Compound, Space group, Case, Functional, Remark, Isotropic ⁹¹Zr hyperfine coupling a [MHz]
monoclinic ZrO2, P21/c, "Cl on O's site next to Nb on Zr's site, charge -1, spin 1/2, on the O site with 3 Zr at a mean 2.09 Å, about C1 symmetry, nucleus: Zr with 6 O at 2.03 to 2.26 Å and 1 Cl at 2.61 Å, 3.62 Å from the atom with the most spin", r²SCAN on HSE06 geometries, hardly checked against measurements for such a metal; the isotropic part is numerically unsure by about 3 MHz; the isotropic part lacks core polarization; in a test radical the isotropic part was over 25% off the all-electron value, -10.7